Simulation summary

We ran PBEsol on r²SCAN geometries on the Mo_Al defect in cubic Al2Pt (Fm-3m) (remark: not checked against measurements) and found that its dissolution energy of Mo with elemental bulk Mo and Al as reference states is 2.39 eV. When a surface Al atom (bonded to H and 3 N; 0.1 Å above the adsorbate-free surface's top heavy atom) beside reacted SiH3(NiPr2) (split into C6H16NSi (on Al and N) and H (on Al)) on clean (10-10)-oriented AlN surface (θ = 1.08 nm⁻²) is calculated with PBEsol ΔSCF on r²SCAN+rVV10 geometries (remark: its lab check passed, but had no case like this; its calibration, in a metal, may not carry over; other products may be lower), the E_B(Al 2p3/2) (adsorbate-free surface E_vac = 0, calibrated to one experimental line) is 78.00 eV. We ran DD-r²SCAN on the Ni_La defect in A-type La2O3 (μ_tot(q = -1) = 2 μB, μ_tot(q = -2) = 1 μB, q = -1 in a metastable atomic configuration) (remark: it has rearranged away from the named sites; the host also self-traps holes; such barriers missed their lab check, and real ones can be far lower) and found that its Marcus-theory energy barrier to hole capture, initial charge -2 is 1.57 eV. We ran HSE06 on r²SCAN geometries on Au substituting for Si at an undissociated 60° dislocation in cubic Si (Fd-3m) (Burgers vector 1/2⟨110⟩, line along ⟨110⟩, glide plane (111), core structure: glide set, with a 5/7 ring and its core atoms paired along the line, one defect per 15.4 Å of line) (remark: not checked against measurements) and found that its equilibrium charge state q at the dislocation core for E_F = E_VBM + E_g/2 is 0.00 e, its equilibrium charge state q in the bulk for E_F = E_VBM + E_g/2 is 0.00 e, its charge transition level ε(+1/0) at the dislocation core, relative to the bulk VBM is 0.55 eV, its charge transition level ε(+1/0) in the bulk, relative to the VBM is 0.26 eV and its charge transition level ε(0/-1) in the bulk, relative to the VBM is 0.67 eV. When Ti(CH3)Cl3 on Al-terminated Al3Ti(110) with 3.6 preadsorbed CH3CH(CH2)CH3 per nm² (slab cell with a surface area of 1.4 nm²) is calculated with rev-vdW-DF2 (remark: this method missed its lab check on clean surfaces), the surface binding energy of the adsorbate, E_b (negative if bound) is -0.56 eV. We ran PBEsol on rescaled r²SCAN geometries on a freestanding [110]-oriented nanowire, 0.48 nm in diameter, of tetragonal Al3Zr (I4/mmm) (Strukturbericht D0₂₃, 6 atoms per translational repeat, stoichiometry Al4Zr2) and found that its largest atomic moment, m_max is 0.31 μB, its minimum local magnetic moment (negative if antiparallel to the largest) is -0.01 μB and its sum of local magnetic moments per 6-atom cell is 0.64 μB. When the gas-phase insertion pathway from GaF3 + GeH2 to Ga(GeH2F)F2 is calculated with PBE0-D3(BJ)//ωB97X-D3(BJ), the enthalpy of reaction at 298 K is -201.8 kJ mol⁻¹. When an O atom (bonded to 3 In; 3.23 Å from the defect) at an O vacancy (charge 0; the missing O was bonded to 4 In; nearest metals In at 1.6 Å, In at 1.9 Å, In at 2.0 Å, In at 2.7 Å and In at 3.6 Å) in In-Ga-Zn oxide (amorphous, 4:1:1 metal atomic ratio) is calculated with HSE06 on r²SCAN geometries (remark: such values missed their lab check; a learned potential made the glass), the ¹⁷O quadrupolar coupling constant C_Q is 5.67 MHz. When the aqueous conversion of [Ba(C6H4O2)(OH)(H2O)6]⁻ (distorted capped square antiprismatic, singlet, ligand bound by 2 phenolic O) to [Ba(C6H4O2)(OH)(H2O)5]⁻ (dodecahedral, singlet, ligand bound by 2 phenolic O) (balanced by liquid water; ligand, in any protonation state: catecholate) is calculated with PBE0-D3(BJ)/SMD//B3LYP-D4 with no outer waters (remark: not checked against measurements), the standard Gibbs energy difference (products − reactants) at 25 °C is -1.4 kJ mol⁻¹. We ran optB86b-vdW on r²SCAN geometries on Rh migration by the vacancy mechanism in TiSi (Pnma) (on Si's site, paired with a vacancy of Si, axes b < c < a) (remark: the same calculation in r2SCAN missed its lab check; an upper bound) and found that its activation energy for diffusion with a frozen-in vacancy concentration is 1.84 eV. We ran ωB97M-V//r²SCAN+rVV10 on acetylacetone (enol) adsorbed on bare α-Al2O3(1-102) (coverage 0.82 per nm², reacted: split into C5H7O2 (on Al) and H (on O), 1 O-H bond opened) (remark: other products may be lower) and found that its reactive adsorption energy relative to the gas-phase molecule (negative = exothermic) is -3.15 eV. We ran r²SCAN on an O atom (bonded to 1 In and 2 Ga; 3.02 Å from the defect) at an O vacancy holding two H (charge +2; as one H on metal and a hydroxyl; the missing O was bonded to 3 Ga; nearest metals Ga at 1.8 Å, Ga at 2.1 Å, Ga at 2.1 Å, Ga at 3.1 Å and Ga at 3.6 Å) in amorphous indium gallium oxide with an atomic In:Ga ratio of 1:5 (remark: such values missed their lab check; a learned potential made the glass) and found that its ¹⁷O quadrupolar coupling constant C_Q is 5.36 MHz and its asymmetry parameter of the nuclear quadrupole interaction is 0.40. When AlH(CH3)2* → Al(CH3)2* + H* on Al/Ni-terminated NiAl(110) with 1.2 iPr-dad per nm² (1.64 nm² cell, iPr-dad: 1,4-diisopropyl-1,4-diazabutadiene) is calculated with RPBE//rev-vdW-DF2, the barrier height from the adsorbed reactant to the transition state is 0.12 eV, the reverse activation energy relative to the separately adsorbed products is 0.18 eV and the apparent activation energy relative to the gas-phase reactant is -0.63 eV. When the band of the Hf-O stretch of OH bonded to Hf (the highest in wavenumber of 3 such; one mode per cell) at the reacting site after the step O-HfCl(OH)2* + H2O → O-Hf(OH)3* + HCl (earlier: HfCl4 binds at O-H and loses Cl as HCl, then H2O replaces the grafted group's Cl with OH, releasing HCl (twice)) on α-cristobalite SiO2(101) surface with 4.9 single silanol groups per nm² (1.6 nm² per periodic cell) is calculated with rev-vdW-DF2 (remark: the product may have lower forms), the avg. bond length (stretching bonds) is 1.928 Å. When the monocation [Mn(C4H5O6)(H2O)4]⁺ in water solution (octahedral, sextet, ligand bound by 1 alcohol OH and 1 carboxyl O, protonated at alcohol O, carboxyl O and coordinated alcohol O; ligand, in any protonation state: L-tartrate) is calculated with ωB97M-V/SMD//B3LYP-D4 with no outer waters, the HOMO level is -9.396 eV, the orbital energy of the possibly diffuse LUMO is 0.414 eV, the ΔE_solv (continuum model) is -436.0 kJ mol⁻¹ and the dipole moment μ about the centre of mass is 19.41 D. We ran binary-encounter-Bethe (BEB) theory on G0W0 levels//ωB97X-D3(BJ) on gaseous SnF3I (name: trifluoroiodotin) (remark: not checked against measurements) and found that its electron ionization (EI) cross-section peak energy is 83 eV. When amorphous Ru50Zr50 with one Ru atom replaced by K (average over sites) is calculated with PBEsol on r²SCAN geometries (remark: not checked against measurements; a learned potential made the glass), the substitutional defect formation energy (bulk K and bulk Ru reservoirs) is 4.33 eV. We ran rev-vdW-DF2 on the reaction MoF6(g) + 3/2 H2(g) + NH3(g) → MoN(s) + 6 HF(g) (remark: this method missed its lab check, putting depositions too far uphill) and found that its ΔE_elec of reaction is 1.14 eV, its reaction free energy at 200 °C with each gas at 1 bar is -0.49 eV, its reaction free energy at 300 °C with each gas at 1 bar is -0.84 eV and its reaction free energy at 400 °C with each gas at 1 bar is -1.19 eV. When a single Zn adatom on clean TiC(100) is calculated with rev-vdW-DF2 (remark: the same calculation in r2SCAN+rVV10 missed its lab check on metal adatoms), the E_ad, free-atom reference (negative for exothermic adsorption) is -0.345 eV. We ran rev-vdW-DF2//r²SCAN+rVV10 on the ligand transfer F* + CCl4 → Cl* + CFCl3, which hands Cl to a top Zr atom (originally bonded to 5 F and 3 O) on F-terminated m-ZrO2(-111) (18.0 F nm⁻²) (1.33 nm² slab cell) (remark: not checked against measurements; the starting site has a lower form; the surface is metastable, as it has a lower form) and found that its pre-reaction adsorption energy, negative for a bound state is -0.35 eV, its energy change from the separated reactants to the products as adsorbed, desorption not included is 0.62 eV and its reaction energy from the separated reactants to the separated products, in the surface's lowest form found is 0.23 eV. We ran RPBE on cubic BaF2 (Fm-3m) (CaF2-type, under pure shear stress on (111) along [11-2]) (remark: the same calculation in r2SCAN missed its lab check; in r2SCAN an instability sets in before the peak) and found that its theoretical shear strength at the first true-stress peak is 4.83 GPa. When gaseous Pd(allyl)(NH2) (name: (allyl)(amido)palladium) is calculated with G0W0@ωB97X-D3(BJ)//ωB97X-D3(BJ) (remark: not checked against measurements), the ionisation energy of occupied level 13, counted from the highest, degenerate levels grouped is 19.3 eV, the ionisation energy of occupied level 14, counted from the highest, degenerate levels grouped is 22.3 eV, the ionisation energy of occupied level 15, counted from the highest, degenerate levels grouped is 24.7 eV and the ionisation energy of occupied level 16, counted from the highest, degenerate levels grouped is 25.9 eV. We ran HSE06 on r²SCAN geometries on an O atom (bonded to 2 In, 1 Ga and 1 Zn; 2.88 Å from the defect) at an O vacancy with one H 2.3 Å away (charge -1; as H on metal; the missing O was bonded to 3 In and 1 Ga; the metals nearest to the vacant site are In at 1.9 Å, In at 1.9 Å, Ga at 2.1 Å, In at 2.6 Å and Ga at 3.6 Å) in amorphous-phase InGaZnO4 (remark: such values missed their lab check; a learned potential made the glass; it may ionize in a larger cell; metals trap two of the electrons, and in HSE06 such forms are almost never as stable as charge +1) and found that its ¹⁷O quadrupolar coupling constant C_Q is 3.43 MHz. When the reaction 1/2 Br2(g) → Br(surface) on TiSi2(C54)(001), rearranged from the bare surface, at 7.7 adsorbed Br per nm² (1.57 nm² slab cell) is calculated with RPBE//r²SCAN+rVV10 (remark: not checked against measurements; a rebuilt layer, which a real surface needn't reach), the average reaction energy from zero to this coverage is -1.51 eV and the ΔE_r averaged over the coverage interval starting at 5.1 nm⁻² and ending at this coverage is -0.61 eV.